{"compound": "Co₄HfZrSi₄", "space_group": "C2/m", "method": "optB86b-vdW", "electronic DOS in a window of about ±0.2 eV centered on the Fermi energy [states/eV per atom]": 0.519}